Simulation summary

When stishovite (SiO₂) is calculated with BKS (force field), the relative energy vs. the P41212 polymorph is -107.5 meV per atom.